Simulation summary

We ran PET-OMAD-S (machine-learned potential) on a hcp lutecium(0001) slab (film thickness 10.9 Å) and found that its surface energy is 1.20 J/m². When a beta-GaAlO3(1 0 0) slab (space group C2/m, no. 12) (film thickness 11.8 Å) is calculated with PET-OMat-S (machine-learned potential), the surface energy is 0.64 J/m². When the (001) surface of rock-salt TiC (space group Fm-3m) (6.4 Å film) is calculated with PET-MAD-S 1.6 (machine-learned potential), the surface energy is 1.97 J/m². Experimentally, TiC (Fm-3m) has a mean surface energy of 1.19 J/m² (polycrystal). We ran DFT-PBEsol on a vanadium aluminium carbide MAX phase(10-10) slab (film thickness 7.5 Å) and found that its surface energy is 3.40 J/m². When a Ni2Cu5(1 0 0) slab (space group C2/m, no. 12) (film thickness 8.2 Å) is calculated with DFT-PBEsol, the surface energy is 2.06 J/m². We ran DFT-r2SCAN on the (10-10) surface plane of indium mononitride (InN) (film thickness 6.2 Å) and found that its surface energy is 1.34 J/m². We ran DFT-r2SCAN on the (11-20) surface of Hg2SeTe (space group R3m) (6.9 Å film) and found that its surface energy is 0.17 J/m². We ran SevenNet-l3i5 (machine-learned potential) on the (100) surface of In2AlAs3 (space group I-4m2) (10.5 Å film) and found that its surface energy is 0.49 J/m². When a LuNi4P2(0 0 1) slab (space group P42/mnm, no. 136) (film thickness 7.1 Å) is calculated with MACE-MPA-0 (machine-learned potential), the surface energy is 1.81 J/m². When the (1 0 0) surface plane of tantalum diarsenide (TaAs2) (space group C2/m, no. 12) (film thickness 8.1 Å) is calculated with RPBE (remark: doubtful: it includes the strain energy of another functional's geometry), the surface energy is 1.27 J/m². We ran DFT-PBE on the (110) surface of HfZrO4 (space group I41/a) (3.6 Å film) (remark: doubtful: it includes the strain energy of another functional's geometry) and found that its surface energy is 0.86 J/m². When a MoGeSi(1 1 0) slab (space group I4mm, no. 107) (film thickness 11.6 Å) is calculated with DFT-PBEsol (remark: doubtful: it includes the strain energy of another functional's geometry), the surface energy is 2.24 J/m². When a FeSi-type RhSn(0 0 1) slab (film thickness 10.3 Å) is calculated with DFT-PBE (remark: doubtful: it includes the strain energy of another functional's geometry), the surface energy is 0.93 J/m². When a TiTaAlC(11-20) slab (space group P63mc, no. 186) (film thickness 7.7 Å) is calculated with PET-MAD-S 1.6 (machine-learned potential), the surface energy is 2.80 J/m². When a Ge3Si2C3(11-20) slab (space group P3m1, no. 156) (film thickness 4.9 Å) is calculated with DFT-PBE, the surface energy is 0.92 J/m². We ran MACE-MPA-0 (machine-learned potential) on a T′-lanthanum copper oxide(1 0 0) slab (film thickness 8.0 Å) and found that its surface energy is 0.87 J/m².